Calculated properties

compound, symmetry, case, theory, remark, total spin magnetic moment of the cell [μB], highest spin moment of any atom [μB]
PbSn2C3, "P3m1, No. 156", "Al replacing Sn (site 2 of 2), 1 in 8", HSE03, doubtful, 0.000, 0.000
ordered Ge0.5Si0.5O2, "Cmmm, No. 65", "neutral Si monovacancy, 24-atom cell", r²SCAN+rVV10, -, 3.969, 0.478
Sb4SSe2Te3, -, "As substituting for Se (6-fold site) in a sheet, 1 in 4", r²SCAN, doubtful, 0.336, 0.061
ordered KTa0.5Nb0.5O3, "P4/mmm, No. 123", "neutral O monovacancy (next to 2 Ta), 30-atom cell", GGA-PBEsol, "doubtful: the moment doesn't fit the electron count, so bands are partly filled on this k-mesh", 0.774, 0.030
cristobalite-type BAsO4, I-4, "neutral B vacancy, 30-atom cell", GGA-PBEsol, -, 3, 0.554
NiO, R-3m, "Cu substituting for Ni, 1 in 14", PBE0, -, 1, 1.646
Ca3PCl3, Pm-3m, "neutral Ca vacancy, 28-atom cell", rSCAN, "doubtful: the moment doesn't fit the electron count, so bands are partly filled on this k-mesh", 1.315, 0.270
KNiPS4, "P42/mnm, No. 136", "Ba replacing K, 1 in 4", RPBE, -, 1, 0.282
ordered Sc0.75Al0.25N, "R-3m, No. 166", "Hg replacing Al, 1 in 4", GGA-PBEsol, "doubtful: the moment doesn't fit the electron count, so bands are partly filled on this k-mesh", 0.640, 0.086
GeBi2Sb2Se7, "P3m1, No. 156", "Sn replacing Bi (site 1 of 2), 1 in 6", LDA, doubtful, 0.000, 0.000
Li2Mn3NbO8, C2/m, "neutral O vacancy (next to 1 Li and 3 Mn), 28-atom cell", GGA-PBE, "doubtful: the moment doesn't fit the electron count, so bands are partly filled on this k-mesh", 6.806, 4.066
Cd5S3Se2, Cm, "As substituting for Se (site 1 of 2), 1 in 6", GGA-PBEsol, "doubtful: the moment doesn't fit the electron count, so bands are partly filled on this k-mesh", 0.556, 0.095
calcite-type manganese carbonate, -, "neutral C monovacancy, 40-atom cell", GGA-PBE, -, 2, 4.196
ordered MoS0.5Se0.5Te, "P3m1, No. 156", "Fe replacing Mo (next to 6 Te), 1 in 8", r²SCAN+rVV10, -, 2.001, 2.560
rhombohedral lithium niobate, "R3c, No. 161", "neutral Nb monovacancy, 40-atom cell", rSCAN, -, 5, 0.882
Ga2AlN3, "P3m1, No. 156", "neutral Al monovacancy (site 1 of 2), 36-atom cell", r²SCAN, -, 3, 0.506